PBEsol predicts that Fe6CoPtPd2Ni2 (No. 8) has an average bond length from Pt to its 12 closest atoms of 2.591 Å and an average bond length from Co to its 12 closest atoms of 2.562 Å.